Calculated properties

When a (100)-oriented BiLaBa surface (space group I4/mmm) (4.9 Å thick) is calculated with HSE06 hybrid DFT (remark: doubtful: it includes the strain energy of another functional's geometry), the γ<sub>surf</sub> is 0.57 J/m2.
When Ga on the Pt site (site 1 of 3) in PdPtSi (space group Pm) (1 out of 12) is calculated with r2SCAN meta-GGA, the electronic DOS in a window of about ±0.4 eV centered on the Fermi energy is 0.163 states/eV per atom.
We ran SG4 on a (10-10)-oriented Al<sub>3</sub>Au<sub>2</sub>IrHf<sub>3</sub> surface (space group P-62m) (5.8 Å thick) and found that its electronic DOS in a window of about ±0.2 eV centered on the Fermi energy is 0.787 states/eV per atom.
When the (11-20) surface of KIrS2 (space group R-3m) (3.7 Å film) is calculated with MACE-MPA-0 (machine-learned potential), the γ<sub>surf</sub> is 0.45 J/m2.
When Sb<sub>4</sub>P<sub>3</sub>Se (space group Pm) is calculated with HSE06 hybrid DFT (remark: doubtful: it relaxed to a cell whose proportions differ from the given one's by over 8%), the volume per atom is 24.4 A^3/atom.
We ran optB88-vdW on an atomically thin sheet of Zr<sub>4</sub>HfSe<sub>10</sub> (space group C2/m) (1L) and found that its EA is 5.32 eV.
We ran HSE06 hybrid DFT on a neutral Ag-on-W antisite (4-fold site) in W<sub>2</sub>AgYO<sub>8</sub> (space group C2/m) (24 atoms per supercell) and found that its calculated maximum gap around the Fermi energy is 2.012 eV, its calculated electronic gap between occupied and empty levels is 0.346 eV, its total spin moment per cell is 1 μ_B and its highest spin magnetic moment among all atomic sites is 0.264 μ_B.
When AlAu<sub>2</sub>Hf (space group P6<sub>3</sub>/mmc) is calculated with MACE-MPA-0 (machine-learned potential), the volume per atom is 18.3 A^3/atom.
When YCd7Se8 (space group Fmm2) (close pair) is calculated with DFT (PBEsol), the electronic DOS in a window of about ±0.4 eV centered on the Fermi energy is 0.141 states/eV per atom.
We ran HSE06 hybrid DFT on a (10-10)-oriented Ga<sub>2</sub>Co<sub>2</sub>Ge surface (space group P-3m1) (3.4 Å thick) (remark: doubtful) and found that its E<sub>vac</sub> − E<sub>F</sub> is 4.37 eV.
We ran DFT-LDA on a (10-11)-oriented CrMgO<sub>3</sub> surface (space group R-3) (8.2 Å thick) (remark: doubtful: it includes the strain energy of another functional's geometry) and found that its γ<sub>surf</sub> is 1.81 J/m2.
We ran HISS on La<sub>4</sub>CaTe<sub>5</sub> (space group I4/mmm) and found that its electronic DOS in a window of about ±0.2 eV centered on the Fermi energy is 0.452 states/eV per atom.
When a (110)-oriented ZnHgO<sub>2</sub> surface (space group I-42d) (8.8 Å thick) is calculated with r2SCAN meta-GGA, the EA is 4.77 eV.
When a neutral Y interstitial in Y8Ge3TeSe4 (space group R-3m) (32-atom cell, from the pure elements) is calculated with r2SCAN meta-GGA, the ΔE<sub>f</sub> is 4.57 eV.
We ran OFR2 on Mn<sub>4</sub>N (tetramanganese nitride) (space group Pm-3m) (remark: doubtful) and found that its electronic DOS in a window of about ±0.4 eV centered on the Fermi energy is 0.797 states/eV per atom, its spin polarisation in the vicinity of the Fermi level is 51.71 % and its highest spin magnetic moment among all atomic sites is 3.399 μ_B. In the lab, Mn4N (Pm-3m) shows an ordered moment of 3.85 μB (perovskite type, for Mn, Mn(e) site, antiparallel to Mn(f)).
When a (10-10)-oriented Al<sub>2</sub>Ir surface (space group P-62m) (12.3 Å thick) is calculated with HSE06 hybrid DFT, the electronic DOS in a window of about ±0.2 eV centered on the Fermi energy is 0.263 states/eV per atom.